DFT results

Hf2ZrSnO8 (P1)
functional: DFT (r2SCAN)
remark: doubtful: the cell and its end members may not have kept one structure
energy of mixing from HfZrO4 and HfSnO4 in the P21 structure: 16.13 meV/atom